Calculated properties

ZnIn5 (R32)
functional: optB88-vdW
E_f: 0.1 eV per atom

Mo4Ag (Fmmm)
functional: GGA-PBE
E_f: 0.2 eV per atom

RhCo2 (P-3m1)
functional: vdW-DF-cx
E_f: 0.1 eV per atom

Ta2Nb3C5 (R-3m)
functional: GGA-PBEsol
E_f: -0.7 eV per atom